Simulation summary

one Ti adatom at the triangular-microfaceted B step of the Ru(0001) surface / r²SCAN+rVV10 (remark: this method missed its lab check on barriers; the slab's magnetism may be an artefact) / Ed for hopping along the lower side of the step edge: 0.223 eV
lone Mo adatom at a square-microfaceted A step on Ti(0001) / RPBE (remark: the same calculation in r2SCAN+rVV10 missed its lab check on barriers; the adatom is metastable, as it's lower once it enters or rearranges the surface; it may sink or react before it hops) / Ed for hopping along the lower side of the step edge: 0.561 eV / energy barrier for an adatom at the upper step edge to hop down to the lower terrace: 1.685 eV / activation energy for step descent via the exchange mechanism, starting at the upper edge: 0.102 eV